orthorhombic TaMo (Cmmm) by LDA => near-Fermi-level density of states (DOS, window half-width ≈ 0.2 eV) 0.626 states/eV per atom, average Fermi velocity 7.393 10⁵ m/s
rhombohedral Al3Ni2 (R-3m), +1% equibiaxial strain in (11-20) by GGA-PBEsol => lattice parameter c 31.01 angstrom, calculated density 4.882 g/cm³, ⟨d_NN⟩ 2.478 angstrom, minimum first-shell distance around Al 2.418 angstrom, maximum distance from Al to its first-shell neighbors 2.874 angstrom, out-of-plane strain normal to (11-20) -0.898 % [experiment: unstrained Al3Ni2 (hexagonal, P-3m1): density 4.76 g/cm³]